Computed values

Q: What does DD-r2SCANH with spin-orbit coupling give for F2HgO2Pb2 (C2/m, no. 12)?
A: The computed E_gap is 4.41 eV.

Task: estimate the DFT-r2SCAN result for LaS3Sc (Cmcm, no. 63).
Answer: computed E_gap 0.79 eV

Q: What does DFT-r2SCAN give for Al3B8Mo (Fmmm, no. 69)?
A: The computed E_gap is 0.00 eV.

Q: What does DFT-HSE06 give for TlAlF4 (Cmcm)?
A: The computed E_gap is 5.24 eV.

Q: What does DFT-HSE06 give for AgBi2NaS4 (C2, no. 5)?
A: The computed E_gap is 1.56 eV.

Q: What does DD-RSH-CAM with spin-orbit coupling give for ClInS (Pmmn, no. 59)?
A: The computed E_gap is 3.28 eV.

Task: estimate the DFT-HSE06 result for O6Se2Ti (P3, no. 143).
Answer: computed E_gap 4.21 eV

Q: What does DFT-HSE06 give for Cs3F6La (R-3, no. 148)?
A: The computed E_gap is 7.76 eV.